Calculated properties

- non-crystalline SiO$_{2}$ having 1.4 free OH groups per nm² of surface, one impact of a neutral 50 eV Ar atom, incident at 75° from the normal, on a line that passes 1.57 Å from O 0.6 Å below the top and 1.87 Å from O 0.4 Å below the top, slab at 0 K: r2SCAN molecular dynamics (remark: one trajectory, not a mean; a learned potential made the glass) end-of-run kinetic energy of the non-escaping atoms at t = 188 fs 4.61 eV, potential-energy increase ΔE$_{p}$ in the final frame, at 188 fs 3.89 eV, dissipated energy E$_{diss}$ from damping that mimics the surrounding solid (end of run, 188 fs) 1.97 eV
- substitutional Re at the W site in a freestanding 2H-WSe$_{2}$ monolayer under a tensile biaxial strain of 4%: HSE stable charge state at midgap Fermi level 1 e, highest stable charge state 1 e, minimum stable defect charge q$_{min}$ 0.00 e
- bare β-Si3N4(0001), band of the rock of CH3 bonded to N (the 2nd highest in wavenumber of 3 such; 6 modes per cell) at the reacting site after the step Hf(NEtMe)4 → Hf(NEtMe)3* + NEtMe*, 1.5 nm² cell: GGA-PBEsol (remark: not checked against measurements; the product may have lower forms; rough, from few k-points) in-plane infrared intensity I$_{x}$ + I$_{y}$ per cell 180 km/mol
- isolated neutral C–I diatomic system, lowest state found, impact parameter b = 0, vs. E$_{cm}$: scalar-relativistic CCSD(T) (remark: not checked against measurements) turning-point distance for a collision energy of 1 eV 1.567 angstrom, turning-point distance for a collision energy of 3 eV 1.499 angstrom, turning-point distance for a collision energy of 10 eV 1.357 angstrom, turning-point distance for a collision energy of 30 eV 1.166 angstrom, turning-point distance for a collision energy of 100 eV 0.901 angstrom, turning-point distance for a collision energy of 300 eV 0.657 angstrom
- clean w-ZnO(10-10), reaction ZnCl2* + TMEDA(g) → ZnCl2(TMEDA)* (TMEDA = tetramethylethylenediamine) at a top Zn atom (originally bonded to 3 O), simulation cell with a 1.34 nm² cross-section parallel to the surface: HSE06-D3(BJ)//r2SCAN+rVV10 (remark: not checked against measurements; a state may be metastable) ligand uptake energy (negative = exothermic) -1.78 eV
- CH$_{3}$NC(CH$_{2}$)NCH$_{2}$(ads) on Ru(10-11): rev-vdW-DF2 (remark: this method missed its lab check) formation energy (gas-phase references: CH$_{4}$, NH$_{3}$, H$_{2}$) 2.95 eV
- Σ3 (33-1)/(1 1 13)[1-10] asymmetric tilt grain boundary in fcc Cu: PBEsol + Landauer transport (remark: the same calculation in r2SCAN missed its lab check) RA 0.114 fΩ m², electron reflection coefficient R (mean), (33-1) side incidence 13.1 %, electron reflection coefficient R (mean), (1 1 13) side incidence 9.95 %, Landauer conductance per unit area 1.007 ×10¹⁵ S/m²
- Σ43 (335)[1-10] symmetric tilt grain boundary in diamond-cubic Si: r²SCAN (remark: from thin grains and few k-points, so it can be tenths of an eV off; may depend on the cell's size) theoretical E$_{g}$ 1.02 eV
- 180° polarization domain wall on (31-40) in wurtzite-structure GaP, IDB* model, kink interval 3½ cells, step mechanism: kink motion, biaxial strain (in the plane perpendicular to the polarization axis): -3%: r2SCAN+rVV10 (remark: not checked against measurements; small changes of the gap are unreliable) theoretical electronic band gap (of a single domain, on the supercell's k-mesh) 1.51 eV, theoretical electronic band gap (with the walls, on the supercell's k-mesh) 1.50 eV, VBM energy measured from the VBM of a single domain -0.03 eV, conduction band edge relative to a single domain's -0.03 eV
- amorphous InGaZnO4, O atom (bonded to 1 In, 1 Ga and 1 Zn; 3.19 Å from the defect) at interstitial H (charge +1; as a hydroxyl; nearest metals Ga at 2.5 Å, Ga at 2.6 Å, In at 2.6 Å, Ga at 2.9 Å and Zn at 3.1 Å): r²SCAN (remark: such values missed their lab check; a learned potential made the glass) electric quadrupole coupling constant C_Q of the O-17 nucleus 3.85 MHz, electric field gradient asymmetry parameter 0.88
- reaction MeCpH* → (MeCp)* + H* on Pt(111), MeCpH: 1-methylcyclopentadiene: rev-vdW-DF2 (remark: not checked against measurements) reaction energy for separately adsorbed reactants and products -0.16 eV
- amorphous TiO$_{2}$ with 4.1 OH/nm², reaction OH* + Hacac → acac* + H2O (Hacac = acetylacetone (enol)), cell footprint 1.46 nm²: r2SCAN+rVV10 (remark: this method missed its lab check on barriers; one patch of a glass that a learned potential made) barrier height measured from the adsorbed state 0.00 eV, apparent barrier (transition state vs. separated reactants) -1.24 eV
- gas-phase reaction Al(N(CH3)2)2(iPr-amd) → AlH(N(CH3)2)(iPr-amd) + CH3NCH2, iPr-amd: N,N'-diisopropylacetamidinate: transition-state theory on ωB97M(2)//PBE0-D3(BJ) with Lindemann falloff (remark: the same calculation in ωB97M-V missed its lab check on main-group rates) log10 k(T, p) in s⁻¹ for T = 300 °C, p = 100 Pa, bath gas N$_{2}$ -7.6
- otherwise H-covered Ge(110), reaction Al(CH3)3(g) → Al(CH3)2* + CH3* (dissociative adsorption) at two bonded surface atoms (bare Ge and bare Ge), 1.36 nm² cell: r2SCAN+rVV10 (remark: not checked against measurements) adsorption energy prior to reaction, negative for binding -0.73 eV, overall reaction energy, from the separated reactants to the product -1.91 eV
- SiCl2I adsorbed on Si-terminated MnP-type RhSi(011) (axes b < a < c): r2SCAN+rVV10//rev-vdW-DF2 (remark: the same calculation in rev-vdW-DF2 missed its lab check) formation energy with HCl(g), SiH$_{4}$(g), HI(g) and H$_{2}$(g) as reference species -3.95 eV
- perovskite BaSnO3, (111) film at +2% biaxial strain, space group R-3c, pseudocubic axes a ≤ b ≤ c, single domain at 0 K and fixed strain: GGA-PBEsol (remark: not checked against measurements; functionals give different space groups; the gap is narrow, which makes responses unsure) smallest principal value of the zero-frequency dielectric tensor 22.1, second-largest eigenvalue of the total (electronic + ionic) dielectric tensor 22.9, largest principal static dielectric constant 23.0
- NHNH_ad → 2 NH_ad on Rh(211): RPBE//rev-vdW-DF2 (remark: not checked against measurements) reaction energy for separately adsorbed reactants and products -1.23 eV
- outward N diffusion at Ir(111), initial state: most stable site 2.15–4.3 Å deep, final state: most stable subsurface site down to 2.15 Å, moving atom: the most weakly adsorbed of 6 N per cell (10.3 nm⁻²), others remain adsorbed: rev-vdW-DF2 (remark: not checked against measurements) overall classical barrier height (ZPE excluded) 1.37 eV, ZPE(TS) − ZPE(IS) -0.05 eV, prefactor of the rate constant at 300 °C 1.1e+13 s⁻¹
- zinc blende SiGe, B at the Si position paired with a Si-site vacancy, an ordered alloy, charge -1, Cs symmetry, local vibrational mode: the 2nd highest of 3: r²SCAN (remark: another spin is lower in r2SCAN) proportion of the vibrational mode's kinetic energy localised on the boron of the defect 0.93, kinetic energy fraction of the mode localized on the larger contributor of the 2 Ge neighbors at 2.15 Å from the defect B 0.03, lower of the kinetic energy distribution (KED) fractions for the 2 germanium atoms 2.15 Å from the defect's boron 0.03, angle between ⟨110⟩ and the displacement of the defect B atom 0 °
- bare tungsten(110), reaction [C5HF6O2]* + Mo(CO)6 → [C5HF6O2]Mo(CO)5* + CO at a full inhibitor layer of hexafluoroacetylacetone (enol) (bound by Hhfac → C5HO2F6* + ½ H2; 2.0 per nm²), cell footprint 1.48 nm², gas pressure set to 10 Pa: transition-state theory on rev-vdW-DF2//r2SCAN+rVV10 (remark: not checked against measurements; from a constrained structure, not a true saddle; other bonds change too; the top may be a constrained point on the way into the layer; with estimated vibrations) log10 of the net turnover frequency in s⁻¹ at 150 °C, neglecting competing reactions -8.5, log10 of the net turnover frequency in s⁻¹ at 250 °C, neglecting competing reactions -7.3, log10 of the net turnover frequency in s⁻¹ at 350 °C, neglecting competing reactions -6.4
- the sublimation Li8(OtBu)8(s) → Li8(OtBu)8(g), molecular crystal, space group I-4, 1 formula unit per primitive cell: r2SCAN+rVV10//rev-vdW-DF2 (remark: the same calculation in rev-vdW-DF2 missed its lab check on differences between like compounds; the crystal's structure is less sure, from a coarse mesh) energy of sublimation in the static-lattice approximation 181.3 kJ/mol, molar sublimation enthalpy Δ_subH_m(298 K) 178.6 kJ/mol
- cubic Al1 Nb3 (space group Pm-3n, #223), Al interstitial: LAK + defect scattering theory (remark: not checked against measurements; the lattice has imaginary phonons in one or more functionals; may not be converged with the cell's size; a host atom left its site as it relaxed; may depend on the cell's size) specific residual resistivity (dilute limit) 61.9 μΩ cm per at.%
- isolated neutral V–Kr diatomic system, lowest electronic state found, classical scattering, repulsive part of the potential, vs. center-of-mass energy: scalar-relativistic MP2 (remark: not checked against measurements; less sure, as one determinant describes the pair poorly) cross section for momentum transfer at an energy of 100 eV 4.10 Å², cross section for momentum transfer at an energy of 300 eV 2.46 Å², cross section for momentum transfer at an energy of 1000 eV 1.26 Å²
- gas-phase reaction Ni(MeCp)2 → Ni(MeCp) + MeCp: a collision-limit estimate on PBE0-D3(BJ) (remark: not checked against measurements) upper limit of log10 k∞ (k∞ in s⁻¹) at 200 °C -17.6, upper limit of log10 k∞ (k∞ in s⁻¹) at 300 °C -11.1, upper limit of log10 k∞ (k∞ in s⁻¹) at 400 °C -6.4